| Formula | Case | Theory | Remark | Result |
|---|---|---|---|---|
| loss of one H atom from adsorbed MoO(OH)Cl2 to the surface, forming MoO2Cl2* and H*, on Si-terminated Mo3Si(110) | - | harmonic transition-state theory on rev-vdW-DF2 | this method missed its lab check on barriers | log10 of the forward rate coefficient in s⁻¹ at 200 °C 2.6; log10 of the forward rate coefficient in s⁻¹ at 300 °C 4.5; log10 of the forward rate coefficient in s⁻¹ at 400 °C 5.8; log10 of the reverse rate coefficient in s⁻¹ per surface site at 300 °C, for unit coverages of the reacting species 4.3 |
| reaction Mo(CH2CHCH2)(Cp)* → Mo(CH2CHCH2)* + (Cp)* on Mo(110) | - | harmonic transition-state theory on r2SCAN+rVV10//rev-vdW-DF2 | the same calculation in rev-vdW-DF2 missed its lab check on barriers; close to its periodic image, so may depend on the cell's size; DFT didn't follow the whole path | log10 of the forward rate coefficient in s⁻¹ at 200 °C 2.4; log10 of the forward rate coefficient in s⁻¹ at 300 °C 4.1; log10 of the forward rate coefficient in s⁻¹ at 400 °C 5.4; log10 of the reverse rate coefficient in s⁻¹ per surface site at 300 °C, for unit coverages of the reacting species 2.9 |
| the reaction NCHO* → NCO* + H* on Cu(111) | - | harmonic transition-state theory on r2SCAN+rVV10//rev-vdW-DF2 | the same calculation in rev-vdW-DF2 missed its lab check on barriers | log10 of the forward rate coefficient in s⁻¹ at 200 °C 3.9; log10 of the forward rate coefficient in s⁻¹ at 300 °C 5.7; log10 of the forward rate coefficient in s⁻¹ at 400 °C 6.9; log10 of the reverse rate coefficient in s⁻¹ per surface site at 300 °C, for unit coverages of the reacting species -0.6 |
| the reaction SiH2Cl2* → SiH2Cl* + Cl* on Si-terminated Mo5Si3(110) | - | harmonic transition-state theory on rev-vdW-DF2 | this method missed its lab check on barriers; it probably has a faster way to split | log10 of the forward rate coefficient in s⁻¹ at 200 °C 1.5; log10 of the forward rate coefficient in s⁻¹ at 300 °C 3.4; log10 of the forward rate coefficient in s⁻¹ at 400 °C 4.8; log10 of the reverse rate coefficient in s⁻¹ per surface site at 300 °C, for unit coverages of the reacting species -4.1; log10 of the fraction of gas-phase collisions with the surface that lead to reaction at 300 °C -1.4 |
| reaction tmm* → CH2C(CH)CH2* + H* on Ru(10-15) | tmm: trimethylenemethane | harmonic transition-state theory on r2SCAN+rVV10//rev-vdW-DF2 | the same calculation in rev-vdW-DF2 missed its lab check on barriers | log10 of the forward rate coefficient in s⁻¹ at 200 °C 8.4; log10 of the forward rate coefficient in s⁻¹ at 300 °C 9.3; log10 of the forward rate coefficient in s⁻¹ at 400 °C 9.9; log10 of the reverse rate coefficient in s⁻¹ per surface site at 300 °C, for unit coverages of the reacting species 3.7 |
| the reaction CH3C* → CH2C* + H* on Ir(111) | - | harmonic transition-state theory on rev-vdW-DF2 | this method missed its lab check on barriers | log10 of the forward rate coefficient in s⁻¹ at 200 °C 4.0; log10 of the forward rate coefficient in s⁻¹ at 300 °C 5.5; log10 of the forward rate coefficient in s⁻¹ at 400 °C 6.6; log10 of the reverse rate coefficient in s⁻¹ per surface site at 300 °C, for unit coverages of the reacting species 6.7 |
| reaction SiO* → O* + Si* on Mo/Si-terminated tetragonal MoSi2(110) | - | harmonic transition-state theory on optB88-vdW//rev-vdW-DF2 | the same calculation in rev-vdW-DF2 missed its lab check on barriers | log10 of the forward rate coefficient in s⁻¹ at 200 °C 9.8; log10 of the forward rate coefficient in s⁻¹ at 300 °C 10.3; log10 of the forward rate coefficient in s⁻¹ at 400 °C 10.7; log10 of the reverse rate coefficient in s⁻¹ per surface site at 300 °C, for unit coverages of the reacting species 6.2; log10 of the fraction of gas-phase collisions with the surface that lead to reaction at 300 °C 0.0 |
| ALD surface step NH3* + I* → NH2* + HI* on the Al-terminated γ-TiAl(110) slab | - | harmonic transition-state theory on RPBE//rev-vdW-DF2 | a lower minimum lies just before the saddle; only an estimate, as no saddle converged | log10 of the forward reaction rate per site in s⁻¹ at unit coverages and 200 °C -2.4; log10 of the forward reaction rate per site in s⁻¹ at unit coverages and 300 °C 0.4; log10 of the forward reaction rate per site in s⁻¹ at unit coverages and 400 °C 2.4 |
| the reaction CH3NH* → CH3* + NH* on Al-terminated RuAl(100) | - | harmonic transition-state theory on RPBE//rev-vdW-DF2 | - | log10 of the forward rate coefficient in s⁻¹ at 200 °C -9.4; log10 of the forward rate coefficient in s⁻¹ at 300 °C -5.2; log10 of the forward rate coefficient in s⁻¹ at 400 °C -2.3; log10 of the reverse rate coefficient in s⁻¹ per surface site at 300 °C, for unit coverages of the reacting species -6.8 |
| the reaction AlCl3* → AlCl2* + Cl* on Rh(111) | - | harmonic transition-state theory on rev-vdW-DF2 | this method missed its lab check on barriers | log10 of the forward rate coefficient in s⁻¹ at 200 °C 11.5; log10 of the forward rate coefficient in s⁻¹ at 300 °C 11.7; log10 of the forward rate coefficient in s⁻¹ at 400 °C 11.8; log10 of the reverse rate coefficient in s⁻¹ per surface site at 300 °C, for unit coverages of the reacting species 9.6; log10 of the fraction of gas-phase collisions with the surface that lead to reaction at 300 °C 0.0 |
| loss of one H atom from adsorbed (CH3)3CNH to the W(110) surface, leaving (CH3)3CN* and H* | - | harmonic transition-state theory on r2SCAN+rVV10//rev-vdW-DF2 | the same calculation in rev-vdW-DF2 missed its lab check on barriers | log10 of the forward rate coefficient in s⁻¹ at 200 °C 12.0; log10 of the forward rate coefficient in s⁻¹ at 300 °C 12.2; log10 of the forward rate coefficient in s⁻¹ at 400 °C 12.4; log10 of the reverse rate coefficient in s⁻¹ per surface site at 300 °C, for unit coverages of the reacting species -1.3 |
| the reaction Ti(NH3)Cl2* → Ti(NH3)Cl* + Cl* on N/Ti-terminated TiN(100) | - | harmonic transition-state theory on rev-vdW-DF2 | this method missed its lab check on barriers | log10 of the forward rate coefficient in s⁻¹ at 200 °C 1.2; log10 of the forward rate coefficient in s⁻¹ at 300 °C 3.3; log10 of the forward rate coefficient in s⁻¹ at 400 °C 4.7 |
| reaction Al(C2H5)2(MeCp)* → Al(C2H5)2* + (MeCp)* on Al/Sc-terminated Al3Sc(111) | - | harmonic transition-state theory on rev-vdW-DF2 | this method missed its lab check on barriers | log10 of the forward rate coefficient in s⁻¹ at 200 °C 11.2; log10 of the forward rate coefficient in s⁻¹ at 300 °C 11.5; log10 of the forward rate coefficient in s⁻¹ at 400 °C 11.7; log10 of the reverse rate coefficient in s⁻¹ per surface site at 300 °C, for unit coverages of the reacting species 3.0; log10 of the fraction of gas-phase collisions with the surface that lead to reaction at 300 °C 0.0 |
| dissociation of SiH2Cl2* into SiHCl2* and H* on the Si-terminated TiSi(210) surface (lattice parameters b < c < a) | - | harmonic transition-state theory on optB88-vdW//rev-vdW-DF2 | the same calculation in rev-vdW-DF2 missed its lab check on barriers; it probably has a faster way to split | log10 of the forward rate coefficient in s⁻¹ at 200 °C 13.0; log10 of the forward rate coefficient in s⁻¹ at 300 °C 13.1; log10 of the forward rate coefficient in s⁻¹ at 400 °C 13.0; log10 of the reverse rate coefficient in s⁻¹ per surface site at 300 °C, for unit coverages of the reacting species 11.0; log10 of the fraction of gas-phase collisions with the surface that lead to reaction at 300 °C 0.0 |
| loss of one H atom from adsorbed AlHCl2 to the surface, forming AlCl2* and H*, on Al-terminated Al3Ta(110) | - | harmonic transition-state theory on optB88-vdW//rev-vdW-DF2 | the same calculation in rev-vdW-DF2 missed its lab check on barriers | log10 of the forward rate coefficient in s⁻¹ at 200 °C 6.4; log10 of the forward rate coefficient in s⁻¹ at 300 °C 7.8; log10 of the forward rate coefficient in s⁻¹ at 400 °C 8.7; log10 of the fraction of gas-phase collisions with the surface that lead to reaction at 300 °C 0.0 |
| formation of SiHCl2* and H* from SiH2Cl2* on the Ni/Si-terminated NiSi(111) slab at an initial coverage of 2.6 Si* per nm² | 1.16 nm² cell | harmonic transition-state theory on r2SCAN+rVV10//rev-vdW-DF2 | the same calculation in rev-vdW-DF2 missed its lab check on clean surfaces' barriers | log10 of the forward rate coefficient in s⁻¹ at 200 °C 8.6; log10 of the forward rate coefficient in s⁻¹ at 300 °C 9.1; log10 of the forward rate coefficient in s⁻¹ at 400 °C 9.5; log10 of the reverse rate coefficient in s⁻¹ per surface site at 300 °C, for unit coverages of the reacting species 2.5; log10 of the fraction of gas-phase collisions with the surface that lead to reaction at 300 °C -3.3 |
| the reaction CH2OH* → CH2* + OH* on Si-terminated PtSi(011) (axes b < a < c) | - | harmonic transition-state theory on optB88-vdW//rev-vdW-DF2 | the same calculation in rev-vdW-DF2 missed its lab check on barriers | log10 of the forward rate coefficient in s⁻¹ at 200 °C 6.3; log10 of the forward rate coefficient in s⁻¹ at 300 °C 7.4; log10 of the forward rate coefficient in s⁻¹ at 400 °C 8.1; log10 of the reverse rate coefficient in s⁻¹ per surface site at 300 °C, for unit coverages of the reacting species -2.2 |
| reaction Pt(MeCp)(CH3)3* → Pt(MeCp)(CH2)(CH3)2* + H* on Pt(111) | - | harmonic transition-state theory on r2SCAN+rVV10//rev-vdW-DF2 | the same calculation in rev-vdW-DF2 missed its lab check on barriers | log10 of the forward rate coefficient in s⁻¹ at 200 °C 3.3; log10 of the forward rate coefficient in s⁻¹ at 300 °C 4.9; log10 of the forward rate coefficient in s⁻¹ at 400 °C 6.1; log10 of the reverse rate coefficient in s⁻¹ per surface site at 300 °C, for unit coverages of the reacting species -10.3; log10 of the fraction of gas-phase collisions with the surface that lead to reaction at 300 °C 0.0 |
| reaction Co(Cp)* → Co(cyclo[CCHCHCHCH])* + H* on Co/Si-terminated CoSi(100) precovered with 13.7 Si per nm² | 1.17 nm² cell | harmonic transition-state theory on RPBE//rev-vdW-DF2 | the surface itself rearranges; the layer rearranges into a higher form than its reference, and a lower one may exist | log10 of the forward rate coefficient in s⁻¹ at 200 °C -7.5; log10 of the forward rate coefficient in s⁻¹ at 300 °C -4.1; log10 of the forward rate coefficient in s⁻¹ at 400 °C -1.6 |
| reaction TiCpCl3* + Al(CH3)3* → Al(CH3)3Cl* + TiCpCl2* on Al-terminated Al3Ti(110) | - | harmonic transition-state theory on rev-vdW-DF2 | this method missed its lab check on barriers; only an estimate, as no saddle converged | log10 of the forward reaction rate per site in s⁻¹ at unit coverages and 200 °C 5.9; log10 of the forward reaction rate per site in s⁻¹ at unit coverages and 300 °C 7.1; log10 of the forward reaction rate per site in s⁻¹ at unit coverages and 400 °C 7.9; log10 of the reverse rate coefficient in s⁻¹ per surface site at 300 °C, for unit coverages of the reacting species 2.0 |
| loss of one H atom from adsorbed CH3NCH2 to the surface, forming CH3NCH* and H*, on Al-terminated CuAl2(001) (θ phase) | - | harmonic transition-state theory on rev-vdW-DF2 | this method missed its lab check on barriers | log10 of the forward rate coefficient in s⁻¹ at 200 °C 1.7; log10 of the forward rate coefficient in s⁻¹ at 300 °C 3.8; log10 of the forward rate coefficient in s⁻¹ at 400 °C 5.3; log10 of the reverse rate coefficient in s⁻¹ per surface site at 300 °C, for unit coverages of the reacting species 8.2; log10 of the fraction of gas-phase collisions with the surface that lead to reaction at 300 °C 0.0 |
| CH2NH2(ads) → CHNH2(ads) + H(ads) on ε-TaN(10-11) (N termination) | - | harmonic transition-state theory on optB88-vdW//rev-vdW-DF2 | the same calculation in rev-vdW-DF2 missed its lab check on barriers | log10 of the forward rate coefficient in s⁻¹ at 200 °C 5.4; log10 of the forward rate coefficient in s⁻¹ at 300 °C 6.7; log10 of the forward rate coefficient in s⁻¹ at 400 °C 7.6; log10 of the reverse rate coefficient in s⁻¹ per surface site at 300 °C, for unit coverages of the reacting species 0.9 |
| CH3OH(a) → CH2OH(a) + H(a) on the Si-terminated (111) face of TiSi2, Strukturbericht C54 | - | harmonic transition-state theory on optB88-vdW//rev-vdW-DF2 | the same calculation in rev-vdW-DF2 missed its lab check on barriers | log10 of the forward rate coefficient in s⁻¹ at 200 °C -1.8; log10 of the forward rate coefficient in s⁻¹ at 300 °C 0.7; log10 of the forward rate coefficient in s⁻¹ at 400 °C 2.4; log10 of the reverse rate coefficient in s⁻¹ per surface site at 300 °C, for unit coverages of the reacting species 2.2; log10 of the fraction of gas-phase collisions with the surface that lead to reaction at 300 °C -11.7 |
| RhCl(PF3)2* + SiCl3* → Rh(PF3)2* + SiCl4* on Si-terminated RhSi(011) (MnP-type, b < a < c) | - | harmonic transition-state theory on optB88-vdW//rev-vdW-DF2 | the same calculation in rev-vdW-DF2 missed its lab check on barriers; further bonds break past the saddle | log10 of the forward reaction rate per site in s⁻¹ at unit coverages and 200 °C 1.1; log10 of the forward reaction rate per site in s⁻¹ at unit coverages and 300 °C 3.1; log10 of the forward reaction rate per site in s⁻¹ at unit coverages and 400 °C 4.6; log10 of the reverse rate coefficient in s⁻¹ per surface site at 300 °C, for unit coverages of the reacting species 9.9 |
| elementary step SiH2F* → SiH2* + F* on the Ni-terminated (100) surface of δ-Ni2Si (axes b < a < c) | - | harmonic transition-state theory on rev-vdW-DF2 | this method missed its lab check on barriers | log10 of the forward rate coefficient in s⁻¹ at 200 °C -0.1; log10 of the forward rate coefficient in s⁻¹ at 300 °C 2.2; log10 of the forward rate coefficient in s⁻¹ at 400 °C 3.8; log10 of the reverse rate coefficient in s⁻¹ per surface site at 300 °C, for unit coverages of the reacting species 9.8 |
| the reaction CH2CH* → CH2* + CH* on Si-terminated NiSi2(111) | - | harmonic transition-state theory on r2SCAN+rVV10//rev-vdW-DF2 | the same calculation in rev-vdW-DF2 missed its lab check on barriers | log10 of the forward rate coefficient in s⁻¹ at 200 °C -10.1; log10 of the forward rate coefficient in s⁻¹ at 300 °C -6.3; log10 of the forward rate coefficient in s⁻¹ at 400 °C -3.5; log10 of the reverse rate coefficient in s⁻¹ per surface site at 300 °C, for unit coverages of the reacting species 4.5 |
| loss of one H atom from adsorbed C2H2 to the Ni(111) surface, leaving CHC* and H* | - | harmonic transition-state theory on optB88-vdW//rev-vdW-DF2 | the same calculation in rev-vdW-DF2 missed its lab check on barriers | log10 of the forward rate coefficient in s⁻¹ at 200 °C 2.4; log10 of the forward rate coefficient in s⁻¹ at 300 °C 4.4; log10 of the forward rate coefficient in s⁻¹ at 400 °C 5.8; log10 of the reverse rate coefficient in s⁻¹ per surface site at 300 °C, for unit coverages of the reacting species 6.5; log10 of the fraction of gas-phase collisions with the surface that lead to reaction at 300 °C 0.0 |